Simulation summary

r2SCAN meta-GGA gives tetragonal CsSrTeCl (P4/nmm, no. 129) a static dielectric constant of 8.1.